{"compound": "RbCdSb", "space_group": "Pnma", "method": "HSEsol", "calculated band gap [eV]": 0.58}
{"compound": "ZrCo2NiB2", "space_group": "Cmmm", "method": "DFT (r2SCAN)", "density [g/cm³]": 7.83, "energy above the convex hull of competing phases [meV per atom]": 72, "atomization energy per atom [eV per atom]": 5.85, "Fermi-level density of states [per eV per atom]": 0.47}
{"compound": "Cs4KF5", "space_group": "R-3m", "method": "PBEsol, quasi-harmonic to first order", "direction-averaged linear CTE at 300 K from PBEsol [10⁻⁶/K]": 41.7, "thermodynamic Gruneisen parameter γth from PBEsol at T = 300 K": 1.94}
{"compound": "Bi2C40(CO3)3", "space_group": "R3", "method": "r2SCAN+rVV10", "bulk modulus [GPa]": 123}
{"compound": "Na2LiAlF6", "space_group": "Fm-3m", "method": "DD-r2SCANH", "energy by which the lowest direct gap exceeds the band gap with the DD-r2SCANH functional [eV]": 0.00}
{"compound": "CsMgSbF6", "space_group": "F-43m", "method": "hybrid DFT (HSE06)", "cell volume per atom [A^3/atom]": 17.4}
{"compound": "silicon dioxide (SiO2)", "space_group": "I-42d", "method": "r2SCAN0", "magnetic moment per atom [Bohr magnetons per atom]": 0.00}
{"compound": "BaSrFeO4", "space_group": "Aea2", "method": "r2SCAN+U", "calculated band gap [eV]": 0.81}